First-principles data

With LAK on r²SCAN geometries, we obtain for an In atom (bonded to 6 O at 2.12 to 2.31 Å) in amorphous In-Ga oxide (In:Ga = 1:1) (defect-free, quenched sample 8) (remark: such values missed their lab check, which had only other elements; a learned potential made the glass) a C_Q (e²qQ/h) of ¹¹⁵In of -203 MHz.